Computed values

band alignment in DD-RSH-CAM (as a correction to r2SCAN+rVV10) run on tetragonal ZnGa2GeN4 (I-42m), (110) surface plane, against: GaN finished: barrier for electrons from GaN by DD-RSH-CAM = -0.43 eV, barrier for holes from GaN by DD-RSH-CAM = 0.23 eV, limiting barrier from GaN by DD-RSH-CAM = -0.43 eV